formula & system & functional & remark & vertical level above valence band of Si (charge 0 to -1) [eV] & relaxation energy after the vertical transition (charge 0 to -1) [eV] & vertical level above valence band of Si (charge -1 to 0) [eV] & relaxation energy after the vertical transition (charge -1 to 0) [eV] & mass-weighted displacement ΔQ between the charge states (0/-1) [amu^½ Å] \\
\hline
V_Si near the HfSiO₄/Si(001) interface & on the Si side, 8.6 Å from interface 1 (HfSiO₄ on the top (001) face of Si), site with 4 Si nearest neighbors & HSE06 & one site in one model; the defect moves or rebonds away from this site; not converged with the cell's size; this method missed its lab check; includes rebonding & 1.04 & 0.39 & 0.30 & 0.34 & 9.5 \\